Calculated properties

SCAN+rVV10 gives the (1 0 0) facet of tetragonal SrIr2Si2 (P4/nmm) (6.2 Å thick layer) an E_vac − E_F of 3.89 eV.

r2SCAN+rVV10 predicts that ilmenite-type SnTiO3 has a heat of formation of -2.59 eV/atom.

r2SCAN+D4 gives the (11-20) facet of rhombohedral LaAu4AgGa2 (R-3m) (11.1 Å thick layer) a surface energy per unit area of 1.06 J m⁻².

r2SCAN meta-GGA gives tetragonal Sc3HfCu2 (P4/mmm) an electronic density of states near the Fermi level (within about 0.4 eV) of 0.911 states/eV per atom.

HSE06 hybrid DFT gives Zn2Pt19Ag15 (Cm) (middle pair) an electronic density of states near the Fermi level (within about 0.4 eV) of 0.507 states/eV per atom.

r2SCAN meta-GGA predicts that the (11-20) facet of trigonal KMnVF6 (P312) (5.5 Å thick layer) has an average nearest-neighbor distance of 1.953 Å, a slab thickness d between the centres of the outermost atoms of 4.797 Å and a minimum nearest-neighbour distance of 1.807 Å.

N12 predicts that Sb substituting for Se (SbSe) (site 7 of 8) in monoclinic Mg3Cd2Zn3Se8 (Pm) (1 in every 16 substituted) (remark: doubtful: the moment doesn't fit the electron count, so bands are partly filled on this k-mesh) has a M_tot per cell of 0.779 Bohr magnetons and a maximum spin magnetic moment on a single atom of 0.184 Bohr magnetons.

SevenNet-l3i5 (machine-learned potential) gives Li substituting for Fe (LiFe) in orthorhombic FeB (Cmcm) (1 in every 12 substituted) a substitution energy E_sub of 0.50 eV.

DFT (PBEsol) gives a neutral Sn vacancy defect (VSn) (site 1 of 2) in tetragonal MgIn12Sn3 (P4/mmm) (32-atom supercell) an average outward displacement of the defect's nearest neighbors of -0.080 Å and a largest displacement of a host atom of 0.179 Å.

rVV10 predicts that Pd substituting for Au in NaAuGe (Imm2) (1 in 8) has an electronic density of states near the Fermi level (within about 0.4 eV) of 0.330 states/eV per atom.

MS-B86bl gives Mg5Rh2Pt (Pbam) an electronic density of states near the Fermi level (within about 0.4 eV) of 0.396 states/eV per atom.

HSE06 hybrid DFT predicts that the (1 1 0) facet of tetragonal Nb8Ni (I4/mmm) (6.8 Å thick layer) has an electronic density of states near the Fermi level (within about 0.2 eV) of 0.881 states/eV per atom.